Computed values

Crystal	Symmetry	Theory	Formation energy [eV per atom]
monoclinic LiMgAlSe3	Cm	DFT-r2SCAN	-1.3